Simulation summary

compound & symmetry & functional & bulk modulus [GPa] \\
\hline
tetragonal CaAg5In & No. 119 & PET-OMAD-S (machine-learned potential) & 79 \\
tetragonal In5PAs4 & No. 119 & LDA & 61 \\